Computed values

At the r2SCAN level, Ru at the Σ5 (310)[001] symmetric tilt grain boundary in bcc Mo (most stable interstitial site, one solute atom per 0.78 nm²) (remark: this method missed its lab check) shows a segregation energy from a substitutional site in bulk Mo (negative if bound) of 0.89 eV. According to RPBE, manganese at the coincidence-lattice interface of molybdenum (110) with the titanium-terminated (111) face of TiN (interfacial solute density of one atom per 0.98 nm², 14:13 surface cells in coincidence at 0.8°, TiN side strained by 0.2% and -2.7%) (remark: not checked against measurements; an idealized interface, with no sites tried inside the TiN) has a segregation energy from a substitutional site in bulk Mo (negative if bound) (most stable site) of -0.12 eV.